Calculated properties

| Compound | Space group | System | Functional | Remark | Result |
|---|---|---|---|---|---|
| addition reaction MoOCl4 + HCOOH → Mo(HCOO)(OH)Cl4 in the gas phase | - | - | CCSD(T)//ωB97X-D3(BJ) | not checked against measurements; its basis overbinds saddles with such heavy atoms, so the barrier is probably too low | ΔH‡(298 K) relative to separated reactants on the singlet surface 110.1 kJ/mol |
| alpha-Al2O3 | R-3c | Y on Al's site next to Zn on Al's site, charge +2, spin 3/2, about C1 symmetry | DD-PBE0 on HSE06 geometries | the ground state is unsure | summed spin population Σρ(Al) -0.07 electrons; summed spin population Σρ(O) 3.04 electrons; summed spin population Σρ(Y) 0.01 electrons; summed spin population Σρ(Zn) 0.01 electrons |
| fourth transition state in the aqueous cleavage of the Hf-O bond of Hf(OSiH3)2(OH)-OSiH3 (a cluster model of a silicate of Hf) by HF2⁻ | - | 3 further explicit waters, etchant at 1 mol/L, a path on which the metal first binds the new group; at this point: Hf-O breaks | ωB97M-V/SMD//B3LYP-D4 | - | Wiberg bond index (WBI) for the Hf-O bond to the departing group 0.05; IAO partial charge of the central Hf 1.81 e; partial charge on the leaving oxygen from intrinsic atomic orbital analysis -0.89 e |
| amorphous oxide of In and Ga in the atomic ratio 2:1 | - | O atom (neighbours Ga at 1.89 Å (which has 5 O), Ga at 1.90 Å (4 O), In at 2.18 Å (5 O)), defect-free, quenched sample 1, 1 eV broadening, energy scale calibrated to ZnO's measured peak | LAK with a full core hole on r²SCAN geometries | such values missed their lab check; a learned potential made the glass | O K-edge onset energy (σ = 0.25 Mb) 532.08 eV; normalized first moment of the O K-edge XAS spectrum over 528–548 eV 538.60 eV; O K-edge XAS peak position (1st of 3 peaks) 534.2 eV; E_peak (O K-edge XAS, 2nd of 3 peaks) 538.2 eV; O K-edge photoabsorption peak location (no. 3 of 3) 546.1 eV |
| amorphous In-Zn oxide (In:Zn = 5:1) | - | In atom (with a share of the trapped electrons; neighbours O at 2.12, 2.13, 2.23 and 2.34 Å; nearest metal In at 2.90 Å; 1.53 Å from the defect) at an O vacancy (charge 0; the missing O was bonded to 3 In; nearest metals In at 1.5 Å, In at 1.9 Å, In at 2.7 Å, In at 2.8 Å and Zn at 2.9 Å) | HSE06 ΔSCF on r²SCAN geometries | not checked against measurements; a learned potential made the glass | In 3d core-level shift (CLS) from the mean In binding energy in the pristine film 0.19 eV |
| intermediate in the aqueous cleavage of the Si-O bond of Si(CH3)(OH)2-OSiH3 (a cluster model of a low-k organosilicate) by HF2⁻ | - | 6 further explicit waters, etchant at 1 mol/L, associative path; at this point: adduct | B3LYP-D4/C-PCM | - | r(Si–O_leaving) 1.743 Å; Si–F bond distance (new bond) 1.841 Å; angle θ between the newly formed bond and the bond to the leaving group (LG) 173 deg |
| amorphous In-Ga-Zn-O (In:Ga:Zn = 1:3:6) | - | O atom (bonded to 2 In and 1 Ga; 3.53 Å from the defect) at an O vacancy (charge 0; the missing O was bonded to 2 Ga and 1 Zn; nearest metals Ga at 1.0 Å, Ga at 2.0 Å, Zn at 2.4 Å, Zn at 3.1 Å and Zn at 3.6 Å) | DFT-r2SCAN | such values missed their lab check; a learned potential made the glass | ¹⁷O NMR quadrupolar coupling parameter C_Q 3.06 MHz; electric field gradient asymmetry parameter 0.63 |
| amorphous oxide of Ga and Zn in the atomic ratio 5:1 | - | O atom (of a hydroxyl; neighbours Ga at 2.02 Å (which has 5 O), Ga at 2.04 Å (5 O); H at 0.967 Å; 0.97 Å from the defect) at interstitial H (charge -1; as a hydroxyl; nearest metals Ga at 2.4 Å, Ga at 2.5 Å, Ga at 2.9 Å, Ga at 3.0 Å and Ga at 3.2 Å) | HSE06 on r²SCAN geometries | such values missed their lab check; a learned potential made the glass; metals trap two of the electrons; includes a lasting rearrangement of the glass | ¹⁷O NMR quadrupolar coupling parameter C_Q -7.21 MHz; electric field gradient asymmetry parameter 0.18 |